First-principles data

crystal, case, functional, remark, result
amorphous In-Ga-Zn oxide (In:Ga:Zn = 2:1:1), "O atom (neighbours Zn at 2.05 Å (which has 4 O), In at 2.16 Å (5 O), In at 2.16 Å (5 O), In at 2.38 Å (6 O); 2.57 Å from the defect) at an O vacancy holding one H (charge -1; as H on metal; the missing O was bonded to 1 Ga and 2 Zn; nearest metals Zn at 1.6 Å, Ga at 1.6 Å, Zn at 2.6 Å, Zn at 2.7 Å and Zn at 3.4 Å)", HSE06 on r2SCAN geometries, "such values missed their lab check; a learned potential made the glass; it may ionize in a larger cell; metals trap two of the electrons, and in HSE06 such forms are almost never as stable as charge +1", ¹⁷O quadrupolar coupling constant C_Q -1.17 MHz; electric-field-gradient (EFG) asymmetry η 0.78
amorphous gallium zinc oxide with an atomic Ga:Zn ratio of 1:1, "O atom (bonded to 1 Ga and 2 Zn; 3.28 Å from the defect) at an O vacancy holding two H (charge +2; as one H on metal and a hydroxyl; the missing O was bonded to 2 Ga and 1 Zn; nearest metals Zn at 1.7 Å, Ga at 1.8 Å, Ga at 3.0 Å, Ga at 3.1 Å and Ga at 3.6 Å)", r2SCAN, such values missed their lab check; a learned potential made the glass; includes a lasting rearrangement of the glass, ¹⁷O quadrupolar coupling constant C_Q 4.11 MHz; electric-field-gradient (EFG) asymmetry η 0.87
a-InGaZnO (In:Ga:Zn = 2:3:1), "O atom (bonded to 3 In; 2.91 Å from the defect) at interstitial H (charge +1; as a hydroxyl; nearest metals Ga at 2.5 Å, In at 2.7 Å, In at 2.9 Å, Zn at 3.1 Å and Ga at 3.1 Å)", HSE06 on r2SCAN geometries, such values missed their lab check; a learned potential made the glass, ¹⁷O quadrupolar coupling constant C_Q 5.00 MHz
a-InGaZnO (In:Ga:Zn = 1:2:1), "O atom (bonded to 1 Ga and 2 Zn; 2.93 Å from the defect) at an O vacancy holding two H (charge +2; as one H on metal and a hydroxyl; the missing O was bonded to 1 In, 1 Ga and 1 Zn; nearest metals Zn at 1.9 Å, Ga at 2.1 Å, In at 2.9 Å, Ga at 3.3 Å and Ga at 3.3 Å)", r2SCAN, such values missed their lab check; a learned potential made the glass, ¹⁷O quadrupolar coupling constant C_Q 4.89 MHz; electric-field-gradient (EFG) asymmetry η 0.14
amorphous In-Zn oxide (In:Zn = 1:2), "O atom (bonded to 1 In and 3 Zn; 3.23 Å from the defect) at an O vacancy with one H 2.6 Å away (charge -1; as H on metal; the missing O was bonded to 2 In and 1 Zn; the metals nearest to the vacant site are Zn at 1.7 Å, In at 1.7 Å, In at 1.9 Å, In at 3.2 Å and Zn at 3.7 Å)", LAK on r2SCAN geometries, "such values missed their lab check; a learned potential made the glass; metals trap two of the electrons, and in HSE06 such forms are almost never as stable as charge +1", ¹⁷O quadrupolar coupling constant C_Q 2.23 MHz
amorphous In-Ga oxide (In:Ga = 1:5), "O atom (bonded to 1 In and 2 Ga; 2.17 Å from the defect) at an O vacancy holding two H (charge +2; as one H on metal and a hydroxyl; the missing O was bonded to 1 In and 2 Ga; nearest metals Ga at 1.8 Å, Ga at 1.9 Å, In at 2.5 Å, Ga at 3.2 Å and Ga at 3.6 Å)", HSE06 on r2SCAN geometries, such values missed their lab check; a learned potential made the glass, ¹⁷O quadrupolar coupling constant C_Q 6.75 MHz
amorphous In-Ga-Zn oxide (In:Ga:Zn = 1:4:1), "O atom (bonded to 3 Ga and 1 Zn; 2.48 Å from the defect) at an O vacancy holding one H (charge +1; as H on metal; the missing O was bonded to 1 In, 1 Ga and 1 Zn; nearest metals Ga at 1.9 Å, In at 2.2 Å, Zn at 2.2 Å, Ga at 3.4 Å and Ga at 3.6 Å)", r2SCAN, such values missed their lab check; a learned potential made the glass, ¹⁷O quadrupolar coupling constant C_Q -2.09 MHz; electric-field-gradient (EFG) asymmetry η 0.88
a-InGaZnO (In:Ga:Zn = 1:3:2), "O atom (bonded to 1 In, 1 Ga and 1 Zn; 2.96 Å from the defect) at an O vacancy (charge +2; the missing O was bonded to 2 Ga and 1 Zn; nearest metals Ga at 1.9 Å, Zn at 2.6 Å, Ga at 2.6 Å, Ga at 3.3 Å and Zn at 3.4 Å)", r2SCAN, such values missed their lab check; a learned potential made the glass, ¹⁷O quadrupolar coupling constant C_Q 4.76 MHz; electric-field-gradient (EFG) asymmetry η 0.64
amorphous In-Zn oxide (In:Zn = 2:1), "O atom (bonded to 2 In and 2 Zn; 3.17 Å from the defect) at interstitial H (charge -1; as a hydroxyl; nearest metals Zn at 2.4 Å, Zn at 2.5 Å, In at 2.7 Å, In at 2.8 Å and In at 3.0 Å)", r2SCAN, "such values missed their lab check; a learned potential made the glass; metals trap two of the electrons, and in HSE06 such forms are almost never as stable as charge +1; includes a lasting rearrangement of the glass", ¹⁷O quadrupolar coupling constant C_Q 2.18 MHz; electric-field-gradient (EFG) asymmetry η 0.29
amorphous In-Ga-Zn oxide (In:Ga:Zn = 2:1:2), "O atom (bonded to 3 In and 1 Ga; 2.68 Å from the defect) at an O vacancy (charge 0; the missing O was bonded to 2 In and 2 Ga; nearest metals In at 1.9 Å, Ga at 2.1 Å, Ga at 2.2 Å, In at 2.4 Å and Zn at 2.9 Å)", r2SCAN, such values missed their lab check; a learned potential made the glass; it may ionize in a larger cell, ¹⁷O quadrupolar coupling constant C_Q 1.93 MHz; electric-field-gradient (EFG) asymmetry η 0.42
In2O3 (amorphous), "O atom (bonded to 4 In; 3.61 Å from the defect) at interstitial H (charge -1; as a hydroxyl; nearest metals In at 2.6 Å, In at 2.7 Å, In at 2.8 Å, In at 3.5 Å and In at 3.6 Å)", HSE06 on r2SCAN geometries, "such values missed their lab check; a learned potential made the glass; the structure isn't a minimum in HSE06; it may ionize in a larger cell; metals trap two of the electrons, and in HSE06 such forms are almost never as stable as charge +1; includes a lasting rearrangement of the glass; the sign means little, as η is near 1", ¹⁷O quadrupolar coupling constant C_Q -2.61 MHz
amorphous In-Ga-Zn oxide (In:Ga:Zn = 3:1:1), "O atom (bonded to 2 In and 2 Ga; 3.98 Å from the defect) at interstitial H (charge -1; as H on metal; nearest metals In at 1.9 Å, In at 2.0 Å, Zn at 2.7 Å, Ga at 2.9 Å and In at 3.4 Å)", r2SCAN, such values missed their lab check; a learned potential made the glass; usually not the lowest form at this charge, ¹⁷O quadrupolar coupling constant C_Q 2.37 MHz; electric-field-gradient (EFG) asymmetry η 0.60
amorphous gallium zinc oxide with an atomic Ga:Zn ratio of 5:1, "O atom (bonded to 2 Ga and 1 Zn; 3.34 Å from the defect) at an O vacancy (charge +2; the missing O was bonded to 3 Ga; nearest metals Ga at 2.2 Å, Ga at 2.5 Å, Ga at 2.6 Å, Ga at 3.1 Å and Zn at 3.1 Å)", r2SCAN, such values missed their lab check; a learned potential made the glass, ¹⁷O quadrupolar coupling constant C_Q 5.46 MHz; electric-field-gradient (EFG) asymmetry η 0.59
a-InGaZnO (In:Ga:Zn = 10:1:1), "O atom (bonded to 3 In and 1 Ga; 3.32 Å from the defect) at an O vacancy (charge 0; the missing O was bonded to 2 In, 1 Ga and 1 Zn; nearest metals In at 1.4 Å, Ga at 1.7 Å, In at 2.5 Å, Zn at 2.6 Å and In at 3.5 Å)", r2SCAN, such values missed their lab check; a learned potential made the glass, ¹⁷O quadrupolar coupling constant C_Q 3.29 MHz; electric-field-gradient (EFG) asymmetry η 0.47
amorphous gallium zinc oxide with an atomic Ga:Zn ratio of 1:2, "O atom (bonded to 2 Ga and 2 Zn at 1.86 to 2.17 Å), non-defective cell, melt-quench realization 3", LAK on r2SCAN geometries, such values missed their lab check; a learned potential made the glass, ¹⁷O quadrupolar coupling constant C_Q -2.85 MHz
amorphous indium zinc oxide with an atomic In:Zn ratio of 5:1, "O atom (of a hydroxyl; neighbours In at 2.16 Å (which has 6 O), In at 2.25 Å (5 O); H at 0.981 Å; 0.98 Å from the defect) at interstitial H (charge +1; as a hydroxyl; nearest metals In at 2.6 Å, In at 2.6 Å, In at 2.6 Å, In at 2.8 Å and In at 3.4 Å)", r2SCAN, such values missed their lab check; a learned potential made the glass, ¹⁷O quadrupolar coupling constant C_Q -5.30 MHz; electric-field-gradient (EFG) asymmetry η 0.78
amorphous indium zinc oxide with an atomic In:Zn ratio of 1:5, "O atom (bonded to 4 Zn; 3.76 Å from the defect) at interstitial H (charge +1; as a hydroxyl; nearest metals Zn at 2.3 Å, Zn at 2.4 Å, In at 2.5 Å, In at 2.7 Å and Zn at 2.9 Å)", HSE06 on r2SCAN geometries, such values missed their lab check; a learned potential made the glass, ¹⁷O quadrupolar coupling constant C_Q -1.96 MHz
amorphous indium gallium oxide with an atomic In:Ga ratio of 3:1, "O atom (bonded to 2 In and 1 Ga; to 3 In and 1 Ga without the defect; 3.94 Å from the defect) at interstitial H (charge -1; as H on metal; nearest metals In at 1.7 Å, In at 2.1 Å, In at 2.9 Å, Ga at 3.0 Å and In at 3.6 Å)", r2SCAN, such values missed their lab check; a learned potential made the glass; usually not the lowest form at this charge; includes a lasting rearrangement of the glass, ¹⁷O quadrupolar coupling constant C_Q 5.70 MHz; electric-field-gradient (EFG) asymmetry η 0.23
a-InGaZnO (In:Ga:Zn = 3:1:2), "O atom (bonded to 1 In, 1 Ga and 1 Zn; 3.33 Å from the defect) at interstitial H (charge -1; as H on metal; nearest metals Ga at 1.7 Å, In at 1.9 Å, In at 2.3 Å, Zn at 3.2 Å and Ga at 3.5 Å)", r2SCAN, such values missed their lab check; a learned potential made the glass; usually not the lowest form at this charge, ¹⁷O quadrupolar coupling constant C_Q 3.61 MHz; electric-field-gradient (EFG) asymmetry η 0.70
amorphous indium gallium oxide with an atomic In:Ga ratio of 1:1, "O atom (bonded to 3 In and 1 Ga; to 3 In without the defect; 2.85 Å from the defect) at interstitial H (charge +1; as a hydroxyl; nearest metals Ga at 2.5 Å, In at 2.6 Å, Ga at 2.6 Å, Ga at 2.7 Å and In at 2.8 Å)", LAK on r2SCAN geometries, such values missed their lab check; a learned potential made the glass; includes a lasting rearrangement of the glass, ¹⁷O quadrupolar coupling constant C_Q 1.81 MHz
amorphous gallium zinc oxide with an atomic Ga:Zn ratio of 2:1, "O atom (bonded to 2 Ga and 1 Zn at 1.86 to 1.95 Å) (the higher in coupling of 2 such), non-defective cell, melt-quench realization 5", LAK on r2SCAN geometries, such values missed their lab check; a learned potential made the glass, ¹⁷O quadrupolar coupling constant C_Q 5.55 MHz
underdense amorphous InGaZnO4 of density 5.24 g/cm³, "O atom (bonded to 1 Ga and 3 Zn; 2.73 Å from the defect) at interstitial H (charge +1; as a hydroxyl; nearest metals Zn at 2.4 Å, Zn at 2.4 Å, Zn at 2.7 Å, In at 2.8 Å and Ga at 2.9 Å)", LAK on r2SCAN geometries, such values missed their lab check; a learned potential made the glass; includes a lasting rearrangement of the glass, ¹⁷O quadrupolar coupling constant C_Q -2.40 MHz
amorphous indium gallium oxide with an atomic In:Ga ratio of 1:2, "O atom (bonded to 3 In and 1 Ga at 1.88 to 2.43 Å), non-defective cell, melt-quench realization 4", r2SCAN with semicore states, such values missed their lab check; a learned potential made the glass, ¹⁷O quadrupolar coupling constant C_Q -2.99 MHz
a-InGaZnO (In:Ga:Zn = 5:1:6), "O atom (bonded to 1 In and 3 Zn; 2.61 Å from the defect) at an O vacancy holding two H (charge 0; as two H on metals; the missing O was bonded to 1 In and 2 Zn; nearest metals Zn at 1.9 Å, In at 2.1 Å, Zn at 2.1 Å, Zn at 2.8 Å and Zn at 3.0 Å)", HSE06 on r2SCAN geometries, such values missed their lab check; a learned potential made the glass; includes a lasting rearrangement of the glass, ¹⁷O quadrupolar coupling constant C_Q -1.95 MHz
a-InGaZnO (In:Ga:Zn = 3:2:1), "O atom (bonded to 2 In and 1 Ga; 3.32 Å from the defect) at an O vacancy holding one H (charge -1; as H on metal; the missing O was bonded to 1 In, 1 Ga and 2 Zn; nearest metals Ga at 1.8 Å, Zn at 2.1 Å, In at 2.4 Å, Zn at 2.7 Å and Ga at 3.2 Å)", LAK on r2SCAN geometries, "such values missed their lab check; a learned potential made the glass; it may ionize in a larger cell; metals trap two of the electrons, and in HSE06 such forms are almost never as stable as charge +1", ¹⁷O quadrupolar coupling constant C_Q 3.71 MHz